{"compound": "monoclinic HfO2(001)/amorphous SiO2 stack", "system": "Hf atom (bonded to 6 O at 1.94 to 2.20 Å; 2.1 Å from the defect's centre; 1.2 Å into the monoclinic HfO2 from the interface) at an O vacancy with added 2 H (charge +4; 1.6 Å into the monoclinic HfO2 from the interface) in a stack", "method": "HSE06 ΔSCF", "remark": "atoms' shifts narrowly missed their lab check; one small model of the interface; the passivant doesn't stay bonded at the defect; the frozen core made Hf's shifts 21% too large in test molecules", "core-level Hf 4f binding-energy shift (relative to the mean line inside the monoclinic HfO2 without the defect) [eV]": 2.44}
{"compound": "monoclinic hafnium oxide", "system": "defect pair of fluorine at an interstitial site and fluorine at the oxygen position, charge 0, on the O site with 3 Hf at 2.04 to 2.14 Å, atom: Hf with 6 O at 2.04 to 2.29 Å and 2 F at 2.27 to 2.47 Å, 2.3 Å from the defect", "method": "PBEsol ΔSCF on r2SCAN geometries", "remark": "such values missed their lab check, which had only other elements; the frozen core may make Hf's shifts 10 to 20% too large", "core-level Hf 4f binding-energy shift (relative to the perfect crystal) [eV]": 0.54}
{"compound": "monoclinic HfO2(010) slab contacted on both sides by TiN(001), with a surplus of 3.7 O atoms nm⁻²", "system": "Hf atom (bonded to 5 O at 1.97 to 2.29 Å and 1 F at 2.10 Å; bonded to the added F; 3.0 Å into the monoclinic HfO2(010) from the electrode's outer plane) at interstitial F (2.6 Å into the monoclinic HfO2(010) from the electrode's outer plane) in a stack", "method": "PBEsol ΔSCF on r2SCAN geometries", "remark": "atoms' shifts narrowly missed their lab check; one small model of the interface; includes a wider rearrangement of the stack; the frozen core made Hf's shifts 21% too large in test molecules", "core-level Hf 4f binding-energy shift (relative to the same atom without the defect) [eV]": -0.20, "initial-state part of the Hf 4f shift (relative to the same atom without the defect) [eV]": -0.32, "final-state (screening) part of the Hf 4f shift (relative to the same atom without the defect) [eV]": 0.12}
{"compound": "ordered Hf0.5Zr0.5O2", "space_group": "Pc", "system": "vacancy on the hafnium sublattice, polar orthorhombic phase, Hf and Zr in alternate (001) planes, charge -4, atom: Hf with 7 O at 2.05 to 2.23 Å, 3.5 Å from the defect", "method": "r2SCAN ΔSCF", "remark": "such values missed their lab check, which had only other elements; the frozen core may make Hf's shifts 10 to 20% too large", "core-level Hf 4f binding-energy shift (relative to the perfect crystal) [eV]": -0.78, "initial-state part of the Hf 4f shift (relative to the perfect crystal) [eV]": -0.77, "final-state (screening) part of the Hf 4f shift (relative to the perfect crystal) [eV]": -0.01}